{"compound": "francium yttrium sulfide FrYS4", "space_group": "#125", "method": "r2SCAN+rVV10", "mean Bader atomic volume of francium [Å^3]": 40.4, "mean Bader atomic volume of yttrium [Å^3]": 14.2, "mean Bader atomic volume of sulfur [Å^3]": 24.9}
{"compound": "ZrAgInGa intermetallic", "space_group": "#47", "method": "r2SCAN meta-GGA", "mean Bader atomic volume of zirconium [Å^3]": 15.7, "mean Bader atomic volume of silver [Å^3]": 20.4, "mean Bader atomic volume of indium [Å^3]": 20.8, "mean Bader atomic volume of gallium [Å^3]": 19.7}
{"compound": "lanthanum copper magnesium selenide LaCuMgSe3", "space_group": "#11", "method": "r2SCAN meta-GGA", "mean Bader atomic volume of lanthanum [Å^3]": 21.7, "mean Bader atomic volume of copper [Å^3]": 13.1, "mean Bader atomic volume of magnesium [Å^3]": 6.1, "mean Bader atomic volume of selenium [Å^3]": 32.4}
{"compound": "Rb2AuVS4", "space_group": "Fddd", "method": "r2SCAN+rVV10", "mean Bader atomic volume of rubidium [Å^3]": 28.6, "mean Bader atomic volume of gold [Å^3]": 24.4, "mean Bader atomic volume of vanadium [Å^3]": 9.5, "mean Bader atomic volume of sulfur [Å^3]": 31.2}
{"compound": "ScRhAu2 intermetallic", "space_group": "#139", "method": "r2SCAN meta-GGA", "mean Bader atomic volume of scandium [Å^3]": 9.9, "mean Bader atomic volume of rhodium [Å^3]": 18.1, "mean Bader atomic volume of gold [Å^3]": 19.3}
{"compound": "Ba2Pd4Zn3Ga intermetallic", "space_group": "#115", "method": "r2SCAN meta-GGA", "mean Bader atomic volume of barium [Å^3]": 25.1, "mean Bader atomic volume of palladium [Å^3]": 23.4, "mean Bader atomic volume of zinc [Å^3]": 16.3, "mean Bader atomic volume of gallium [Å^3]": 17.6}
{"compound": "rubidium rhodium iridium selenide Rb3Rh2IrSe6", "space_group": "#12", "method": "r2SCAN meta-GGA", "mean Bader atomic volume of rubidium [Å^3]": 26.5, "mean Bader atomic volume of rhodium [Å^3]": 16.8, "mean Bader atomic volume of iridium [Å^3]": 18.9, "mean Bader atomic volume of selenium [Å^3]": 26.2}
{"compound": "C2H16N4O18P2U2", "space_group": "#2", "method": "r2SCAN+rVV10", "mean Bader atomic volume of nitrogen [Å^3]": 8.8, "mean Bader atomic volume of hydrogen [Å^3]": 4.1, "mean Bader atomic volume of uranium [Å^3]": 14.5, "mean Bader atomic volume of carbon [Å^3]": 7.5, "mean Bader atomic volume of phosphorus [Å^3]": 3.8, "mean Bader atomic volume of oxygen [Å^3]": 16.3}
{"compound": "manganese plutonium chloride MnPuCl6", "space_group": "#12", "method": "r2SCAN+U+rVV10", "mean Bader atomic volume of manganese [Å^3]": 11.1, "mean Bader atomic volume of plutonium [Å^3]": 18.0, "mean Bader atomic volume of chlorine [Å^3]": 30.2}
{"compound": "rubidium zirconium selenide RbZr2Se6", "space_group": "#71", "method": "r2SCAN+rVV10", "mean Bader atomic volume of rubidium [Å^3]": 27.6, "mean Bader atomic volume of zirconium [Å^3]": 13.2, "mean Bader atomic volume of selenium [Å^3]": 28.4}
{"compound": "sodium lithium neptunium chloride Na2LiNpCl8", "space_group": "#10", "method": "r2SCAN+U", "mean Bader atomic volume of sodium [Å^3]": 9.8, "mean Bader atomic volume of lithium [Å^3]": 4.2, "mean Bader atomic volume of neptunium [Å^3]": 17.1, "mean Bader atomic volume of chlorine [Å^3]": 35.1}
{"compound": "BaCaGa4", "space_group": "Immm", "method": "r2SCAN meta-GGA", "mean Bader atomic volume of barium [Å^3]": 27.8, "mean Bader atomic volume of calcium [Å^3]": 17.0, "mean Bader atomic volume of gallium [Å^3]": 28.1}
{"compound": "Er2Fe12P7", "space_group": "Pm", "method": "r2SCAN meta-GGA", "mean Bader atomic volume of erbium [Å^3]": 13.8, "mean Bader atomic volume of iron [Å^3]": 10.7, "mean Bader atomic volume of phosphorus [Å^3]": 15.7}
{"compound": "Li2CoBr4", "space_group": "P2/m", "method": "r2SCAN+U", "mean Bader atomic volume of lithium [Å^3]": 3.9, "mean Bader atomic volume of cobalt [Å^3]": 11.7, "mean Bader atomic volume of bromine [Å^3]": 35.3}
{"compound": "ZnGaON", "space_group": "P3m1", "method": "r2SCAN meta-GGA", "mean Bader atomic volume of zinc [Å^3]": 10.6, "mean Bader atomic volume of gallium [Å^3]": 9.3, "mean Bader atomic volume of oxygen [Å^3]": 13.0, "mean Bader atomic volume of nitrogen [Å^3]": 13.8}
{"compound": "lanthanum bismuth antimonide La4BiSb2", "space_group": "#122", "method": "r2SCAN+rVV10", "mean Bader atomic volume of lanthanum [Å^3]": 26.0, "mean Bader atomic volume of bismuth [Å^3]": 43.2, "mean Bader atomic volume of antimony [Å^3]": 41.9}
{"compound": "sodium tin selenide Na2SnSe3", "space_group": "#12", "method": "r2SCAN+rVV10", "mean Bader atomic volume of sodium [Å^3]": 9.5, "mean Bader atomic volume of tin [Å^3]": 16.9, "mean Bader atomic volume of selenium [Å^3]": 36.2}
{"compound": "tetragonal perovskite monostrontium ruthenate", "space_group": "#140", "method": "r2SCAN meta-GGA", "mean Bader atomic volume of strontium [Å^3]": 15.4, "mean Bader atomic volume of ruthenium [Å^3]": 10.4, "mean Bader atomic volume of oxygen [Å^3]": 11.6}
{"compound": "CoSn4 intermetallic", "space_group": "#43", "method": "r2SCAN meta-GGA", "mean Bader atomic volume of cobalt [Å^3]": 15.1, "mean Bader atomic volume of tin [Å^3]": 26.1}
{"compound": "strontium palladium oxide SrPdO3", "space_group": "#167", "method": "r2SCAN meta-GGA", "mean Bader atomic volume of strontium [Å^3]": 15.2, "mean Bader atomic volume of palladium [Å^3]": 11.0, "mean Bader atomic volume of oxygen [Å^3]": 11.8}
{"compound": "cesium indium germanide CsInGe", "space_group": "#129", "method": "r2SCAN meta-GGA", "mean Bader atomic volume of cesium [Å^3]": 41.0, "mean Bader atomic volume of indium [Å^3]": 25.1, "mean Bader atomic volume of germanium [Å^3]": 34.7}
{"compound": "magnesium rhodium gallium phosphide Mg2Rh5GaP2", "space_group": "#127", "method": "r2SCAN meta-GGA", "mean Bader atomic volume of magnesium [Å^3]": 5.5, "mean Bader atomic volume of rhodium [Å^3]": 18.5, "mean Bader atomic volume of gallium [Å^3]": 13.4, "mean Bader atomic volume of phosphorus [Å^3]": 13.3}
{"compound": "manganese scandium chromium selenide MnScCr2Se6", "space_group": "#146", "method": "r2SCAN meta-GGA", "mean Bader atomic volume of manganese [Å^3]": 11.2, "mean Bader atomic volume of scandium [Å^3]": 10.6, "mean Bader atomic volume of chromium [Å^3]": 11.1, "mean Bader atomic volume of selenium [Å^3]": 28.3}
{"compound": "PbMoO3(SeO3)", "space_group": "#2", "method": "r2SCAN meta-GGA", "mean Bader atomic volume of lead [Å^3]": 20.9, "mean Bader atomic volume of molybdenum [Å^3]": 9.1, "mean Bader atomic volume of selenium [Å^3]": 15.2, "mean Bader atomic volume of oxygen [Å^3]": 14.5}